Simulation summary

Ba2ZnSn (space group Fm-3m) | r2SCAN50 (remark: doubtful) | calculated widest gap in the density of states around E_F 1.668 eV | calculated electronic gap between occupied and empty levels 1.668 eV
TlInCuCl2Br2 (space group Cmcm) | DFT (PBEsol) | calculated density 5.769 g cm⁻³ | ⟨d_NN⟩ 2.649 angstrom | unit cell dimension a 6.647 angstrom | unit cell dimension b 15.92 angstrom | c 6.673 angstrom | mean nearest-neighbour (NN) distance of thallium for a coordination number of 9 3.278 angstrom